Calculated properties

formula & space group & case & theory & result \\
\hline
L1₁-ordered PtCu & - & +2% biaxial strain in the (0001) plane, other dimensions held & BLYP & average DOS within approximately ±0.2 eV of the Fermi level 0.496 states/eV per atom; average electron speed at the Fermi level 6.521 10⁵ m/s; average in-plane stress (tensile positive) 6.378 GPa \\
SrPd2Ga2 & No. 139 & - & MS2 & cell volume per atom 20.0 Å³ per atom \\
ordered Ge0.25Si0.75O2 & No. 10 & -1.6% uniaxial strain along [100] & PET-OMat-S (machine-learned potential) & strain energy 1.999 meV/atom; axial stress under uniaxial loading (tensile positive) -4.763 GPa \\
ZnSnN2 & No. 187 & - & optB88-vdW & cell volume per atom 15.6 Å³ per atom \\